Computed values

B1 In1 N1 P1(010) slab (Cm), thickness t = 7.5 Å by HSE → ionization energy 5.1 eV